- monoclinic strontium zirconium titanium oxide SrZrTi2O7 (C2), at the lattice parameters of CaZrTi2O7: optB86b-vdW (remark: doubtful) average electron effective mass 2.31 m₀
- cubic barium titanate (Pm-3m), under 4 GPa: GGA-PBEsol average electron effective mass 0.54 m₀; vs experiment: BaTiO3 (phase not stated) at ambient pressure: electron mass 10 m_e (smallest effective mass, slightly oxygen-deficient)
- Rb2SBr4 (I4/mmm), +3% shear strain between [100] and [001]: rMS-RPBEl (remark: doubtful) average electron effective mass 1.09 m₀
- hexagonal tin carbide (SnC) (P63mc): r²SCAN average electron effective mass 0.09 m₀
- trigonal indium gallium nitride InGaN2 (P-3m1): HISS average electron effective mass 0.17 m₀
- monoclinic In2Ni4Sb2Ti3Zr (C2): GGA-PBEsol (remark: doubtful) average electron effective mass 0.63 m₀
- monoclinic rubidium potassium sulfide RbKS5 (Cm): vdW-DF-C09 average electron effective mass 1.00 m₀
- trigonal Be3Cd3SeTe5 (P3m1): SCAN+rVV10 average electron effective mass 0.16 m₀